the aqueous cleavage of the Ge-H bond of GeH3-H by HF (3 further explicit waters, etchant at 1 mol/L, direct path with no adduct) was studied in B3LYP-D4/C-PCM (remark: this method missed its lab check; ωB97M-V's barriers for Ge and SiGe are far above those from measured etch rates), where its free energy rise between the two structures that determine the ωB97M-V barrier (25 °C) equals 142.0 kJ/mol.
the aqueous cleavage of the Si-H bond of Si(OSiH3)(SiH3)(OH)-H (a cluster model of silicon with oxygen) by HF2⁻ (microsolvated by 3 extra waters, 1 mol/L etchant, associative route) was studied in B3LYP-D4/C-PCM (remark: this method missed its lab check), where its free energy rise between the two structures that determine the ωB97M-V barrier (25 °C) equals 66.3 kJ/mol.
the wet-etch step in which aqueous F⁻ together with NH<sub>4</sub>⁺ breaks the Si-O bond of Si(OH)<sub>2</sub>F-OSi(OH)<sub>3</sub> (cluster model for SiO<sub>2</sub>) (1 M pre-complexed etchant, +3 explicit H2O, associative route) was studied in B3LYP-D4/C-PCM (remark: this method missed its lab check), where its free energy rise between the two structures that determine the ωB97M-V barrier (25 °C) equals 49.9 kJ/mol.
Ga-P bond breaking by acid hydrolysis (H<sub>3</sub>O⁺, aqueous) in the Ga(OH)<sub>2</sub>(H<sub>2</sub>O)-PH<sub>2</sub> cluster model of GaP (6 extra explicit H2O, [etchant] = 1 M, hydrolysis pathway) was studied in B3LYP-D4/C-PCM (remark: this method missed its lab check; the metal has fewer neighbors than in many solids, so may react far more easily than its film; the metal may hold too few waters; ωB97M-V's barriers on metals are below measured ones), where its free energy rise between the two structures that determine the ωB97M-V barrier (25 °C) equals 61.6 kJ/mol.
Within B3LYP-D4/C-PCM, Si–O hydrolysis of SiF<sub>3</sub>-OPO(OH)<sub>2</sub> (PSG cluster model) in pure water (3 additional explicit water molecules, pure water, associative mechanism) (remark: this method missed its lab check) is found to have a free energy rise between the two structures that determine the ωB97M-V barrier (25 °C) of 24.8 kJ/mol.
the rupture of the Si(OH)-Si backbond by OH⁻ in an aqueous medium at a dimer of Si(100) modeled as a Si9 cage with H termination (microsolvated by 3 extra waters, 1 mol/L etchant, associative route) was studied in B3LYP-D4/C-PCM (remark: this method missed its lab check), where its free energy rise between the two structures that determine the ωB97M-V barrier (25 °C) equals 66.0 kJ/mol.
Within B3LYP-D4/C-PCM, SiF<sub>3</sub>–CH<sub>3</sub> + H<sub>3</sub>O⁺(aq) (Si–C acid hydrolysis, low-k OSG cluster model) (microsolvated by 2 extra waters, 1 mol/L etchant, associative route) (remark: this method missed its lab check; probably too high, as the hydronium must stay beside the bond) is found to have a free energy rise between the two structures that determine the ωB97M-V barrier (25 °C) of 194.0 kJ/mol.
Within B3LYP-D4/C-PCM, Si-H scission by HF<sub>2</sub>⁻ (aq., SiH(GeH<sub>3</sub>)F-H cluster for SiGe) (microsolvated by 3 extra waters, 1 mol/L etchant, associative route) (remark: this method missed its lab check) is found to have a free energy rise between the two structures that determine the ωB97M-V barrier (25 °C) of 75.1 kJ/mol.
Si-N bond breaking by acid hydrolysis (H<sub>3</sub>O⁺ in water, Si3N4 cluster model Si(NH<sub>2</sub>)<sub>2</sub>(OH)-NHSiH<sub>3</sub>) (no further explicit waters, etchant at 1 mol/L, associative path) was studied in B3LYP-D4/C-PCM (remark: this method missed its lab check; probably overstates the barrier, as another protonated group would leave first; with so few waters the separated reactants lie too high, so the etchant seems too reactive; ωB97M-V's Si-N barriers are far below those from measured etch rates), where its free energy rise between the two structures that determine the ωB97M-V barrier (25 °C) equals 118.3 kJ/mol.
Ge–O bond breaking by H<sub>2</sub>SO<sub>4</sub>(aq) in the oxide of SiGe modeled as a Ge(OH)<sub>3</sub>-OSiH<sub>3</sub> cluster (1 M pre-complexed etchant, +3 explicit H2O, associative route) was studied in B3LYP-D4/C-PCM (remark: this method missed its lab check), where its free energy rise between the two structures that determine the ωB97M-V barrier (25 °C) equals 32.0 kJ/mol.
Within B3LYP-D4/C-PCM, H<sub>3</sub>PO<sub>4</sub>-mediated Si–O bond scission in aqueous Si(OH)<sub>3</sub>-OHf(OH)<sub>3</sub> (a molecular model of hafnium silicate) (microsolvated by 3 extra waters, 1 mol/L etchant, associative route) (remark: this method missed its lab check; the metal has fewer neighbors than in many solids, so may react far more easily than its film; the metal may hold too few waters; forms with a further bridge, which can be much lower, were left out) is found to have a free energy rise between the two structures that determine the ωB97M-V barrier (25 °C) of 71.8 kJ/mol.
neutral Si–O bond hydrolysis in Si(OH)<sub>3</sub>–OSiH<sub>3</sub> (SiO<sub>2</sub> cluster model) in water (3 additional explicit water molecules, pure water, associative mechanism) was studied in B3LYP-D4/C-PCM (remark: this method missed its lab check), where its free energy rise between the two structures that determine the ωB97M-V barrier (25 °C) equals 89.9 kJ/mol.
Within B3LYP-D4/C-PCM, the aqueous cleavage of the Si-O bond of Si(OSiH3)2F-OSiH3 (a cluster model of SiO2) by HCl (3 further explicit waters, etchant at 1 mol/L, its parts already together, associative path) (remark: this method missed its lab check) is found to have a free energy rise between the two structures that determine the ωB97M-V barrier (25 °C) of 105.4 kJ/mol.
Si–O bond cleavage in Si(OSiH<sub>3</sub>)<sub>2</sub>(OCH<sub>3</sub>)-OSiH<sub>3</sub> (a cluster model of SiO<sub>2</sub>) by F⁻ in aqueous solution (microsolvated by 3 extra waters, 1 mol/L etchant, associative route) was studied in B3LYP-D4/C-PCM (remark: this method missed its lab check), where its free energy rise between the two structures that determine the ωB97M-V barrier (25 °C) equals 96.6 kJ/mol.
Within B3LYP-D4/C-PCM, aqueous Si-N bond scission in Si(NH<sub>2</sub>)F<sub>2</sub>-NHSiH<sub>3</sub> (a cluster representing silicon nitride) by HF in the presence of H<sub>3</sub>O⁺ (1 M pre-complexed etchant, +3 explicit H2O, associative route) (remark: this method missed its lab check; probably overstates the barrier, as another protonated group would leave first; ωB97M-V's Si-N barriers are far below those from measured etch rates) is found to have a free energy rise between the two structures that determine the ωB97M-V barrier (25 °C) of 52.9 kJ/mol.
the cleavage of the Si–O bond by aqueous OH⁻ in the Si(OH)<sub>3</sub>-OSi(OH)<sub>3</sub> cluster model of SiO<sub>2</sub> (microsolvated by 2 extra waters, 1 mol/L etchant, associative route) was studied in B3LYP-D4/C-PCM (remark: this method missed its lab check), where its free energy rise between the two structures that determine the ωB97M-V barrier (25 °C) equals 64.7 kJ/mol.
the aqueous cleavage of the Si-C bond of Si(OH)3-CH=CH2 (a cluster model of a low-k film, as made or after a plasma) by water (direct pathway with no adduct intermediate, in pure water, 3 extra water molecules treated explicitly) was studied in B3LYP-D4/C-PCM (remark: this method missed its lab check; a lower path may exist), where its free energy rise between the two structures that determine the ωB97M-V barrier (25 °C) equals 177.8 kJ/mol.
Within B3LYP-D4/C-PCM, the aqueous cleavage of the Si-O bond of Si(OSi(OH)3)(OH)2-OSi(OH)3 (a cluster model of SiO2) by H3PO4 (microsolvated by 3 extra waters, 1 mol/L etchant, associative route) (remark: this method missed its lab check) is found to have a free energy rise between the two structures that determine the ωB97M-V barrier (25 °C) of 52.8 kJ/mol.
Within B3LYP-D4/C-PCM, the aqueous cleavage of the Sn-O bond of Sn(OH)3-OGa(OH)2(H2O) (a cluster model of an oxide of In, Ga, Zn or Sn, such as IGZO or ITO) by oxalic acid (3 additional explicit waters, etchant concentration 1 mol/L, via initial coordination of the entering group to the metal) (remark: this method missed its lab check; the metal has fewer neighbors than in many solids, so may react far more easily than its film; the metal may hold too few waters; ωB97M-V's barriers on metals are below measured ones; forms with a further bridge, which can be much lower, were left out) is found to have a free energy rise between the two structures that determine the ωB97M-V barrier (25 °C) of 47.0 kJ/mol.
Within B3LYP-D4/C-PCM, aqueous Ta–N bond cleavage by HF and H<sub>3</sub>O⁺ in the TaO(OH)<sub>2</sub>-NHTaO(OH)<sub>2</sub> cluster model of an oxidized tantalum nitride surface (3 additional explicit water molecules, 1 M preassociated etchant, incoming ligand binds to the metal first) (remark: this method missed its lab check; the metal has fewer neighbors than in many solids, so may react far more easily than its film; the metal may hold too few waters; ωB97M-V's barriers on metals are below measured ones; forms with a further bridge, which can be much lower, were left out) is found to have a free energy rise between the two structures that determine the ωB97M-V barrier (25 °C) of 46.7 kJ/mol.
Within B3LYP-D4/C-PCM, the aqueous cleavage of the Si-H bond of Si(OSiH3)2(SiH3)-H (a cluster model of silicon's native oxide) by water (3 additional explicit water molecules, pure water, associative mechanism) (remark: this method missed its lab check) is found to have a free energy rise between the two structures that determine the ωB97M-V barrier (25 °C) of 108.8 kJ/mol.
Within B3LYP-D4/C-PCM, germanium Ge-Ge bond oxidation (aqueous, oxidizer H<sub>2</sub>O<sub>2</sub>, cluster model GeH<sub>2</sub>(GeH<sub>3</sub>)-GeH<sub>3</sub>) (3 extra explicit waters, c(etchant) = 1 mol/L, oxidation in one step) (remark: this method missed its lab check; B3LYP-D4 and ωB97M-V disagree, so the saddle may be misplaced; ωB97M-V's barriers for Ge and SiGe are far above those from measured etch rates) is found to have a free energy rise between the two structures that determine the ωB97M-V barrier (25 °C) of 144.5 kJ/mol.
Within B3LYP-D4/C-PCM, the aqueous cleavage of the Si-N bond of Si(OH)3-NHBH2 (a cluster model of SiBN) by F⁻ (3 further explicit waters, etchant at 1 mol/L, associative path) (remark: this method missed its lab check; ωB97M-V's Si-N barriers are far below those from measured etch rates) is found to have a free energy rise between the two structures that determine the ωB97M-V barrier (25 °C) of 109.5 kJ/mol.
Within B3LYP-D4/C-PCM, the B-O bond-breaking step in the etching of borosilicate glass by aqueous H<sub>3</sub>PO<sub>4</sub> + H<sub>3</sub>O⁺ (cluster model B(OH)<sub>2</sub>-OSi(OH)<sub>3</sub>) (1 M pre-complexed etchant, +3 explicit H2O, associative route) (remark: this method missed its lab check) is found to have a free energy rise between the two structures that determine the ωB97M-V barrier (25 °C) of 36.6 kJ/mol.
Within B3LYP-D4/C-PCM, the aqueous oxidation of the Si-Ge bond of SiH2(GeH3)-GeH3 (a cluster model of SiGe) by peracetic acid with HF (3 further explicit waters, etchant at 1 mol/L, its parts already together, one-step oxidation) (remark: this method missed its lab check; ωB97M-V's barriers for Ge and SiGe are far above those from measured etch rates) is found to have a free energy rise between the two structures that determine the ωB97M-V barrier (25 °C) of 107.6 kJ/mol.
Within B3LYP-D4/C-PCM, the aqueous cleavage of the Si-N bond of Si(OH)3-NHSiH3 (a cluster model of silicon nitride) by H2SO4 (3 further explicit waters, etchant at 1 mol/L, its parts already together, associative path) (remark: this method missed its lab check; ωB97M-V's Si-N barriers are far below those from measured etch rates) is found to have a free energy rise between the two structures that determine the ωB97M-V barrier (25 °C) of 24.8 kJ/mol.
the aqueous cleavage of the Si-H bond of Si(OSiH3)3-H (a cluster model of silicon's native oxide) by HF with H3O⁺ (1 M pre-complexed etchant, +3 explicit H2O, associative route) was studied in B3LYP-D4/C-PCM (remark: this method missed its lab check), where its free energy rise between the two structures that determine the ωB97M-V barrier (25 °C) equals 111.3 kJ/mol.
F⁻-induced Si–O scission of Si(NH<sub>2</sub>)<sub>3</sub>-OSiH<sub>3</sub> (SiON cluster model) in water (microsolvated by 3 extra waters, 1 mol/L etchant, associative route) was studied in B3LYP-D4/C-PCM (remark: this method missed its lab check), where its free energy rise between the two structures that determine the ωB97M-V barrier (25 °C) equals 82.4 kJ/mol.
Si-N bond breaking by acid hydrolysis (H<sub>3</sub>O⁺ in water, Si3N4 cluster model Si(NHSiH<sub>3</sub>)(NH<sub>2</sub>)<sub>2</sub>-NH<sub>2</sub>) (microsolvated by 3 extra waters, 1 mol/L etchant, associative route) was studied in B3LYP-D4/C-PCM (remark: this method missed its lab check; ωB97M-V's Si-N barriers are far below those from measured etch rates), where its free energy rise between the two structures that determine the ωB97M-V barrier (25 °C) equals 16.4 kJ/mol.
Si-O bond breaking by acid hydrolysis (H<sub>3</sub>O⁺, aqueous) in the Si(OSiH<sub>3</sub>)F<sub>2</sub>-OSiH<sub>3</sub> cluster model of SiO<sub>2</sub> (microsolvated by 3 extra waters, 1 mol/L etchant, associative route) was studied in B3LYP-D4/C-PCM (remark: this method missed its lab check; probably too high, as the hydronium must stay beside the bond), where its free energy rise between the two structures that determine the ωB97M-V barrier (25 °C) equals 82.2 kJ/mol.
Within B3LYP-D4/C-PCM, the aqueous cleavage of the Si-O bond of Si(OSi(OH)3)2F-OSi(OH)3 (a cluster model of SiO2) by water (helped by H3PO4) (microsolvated by 3 extra waters, 1 mol/L etchant, associative route) (remark: this method missed its lab check) is found to have a free energy rise between the two structures that determine the ωB97M-V barrier (25 °C) of 44.0 kJ/mol.
Si–Ge bond scission in aqueous Si(GeH<sub>3</sub>)(OH)<sub>2</sub>-GeH<sub>3</sub>, a molecular model of SiGe, by H2O with the aid of NH<sub>3</sub> (microsolvated by 3 extra waters, 1 mol/L etchant, associative route) was studied in B3LYP-D4/C-PCM (remark: this method missed its lab check; ωB97M-V's barriers for Ge and SiGe are far above those from measured etch rates), where its free energy rise between the two structures that determine the ωB97M-V barrier (25 °C) equals 61.8 kJ/mol.